First-principles data

tantalum tungsten nitride (TaW2N3) (R32)
functional: vdW-DF2
average DOS within approximately ±0.4 eV of the Fermi level: 0.530 states/eV per atom
ΔH_mix relative to WN (P-6m2) and TaN (P-6m2): -6.987 meV/atom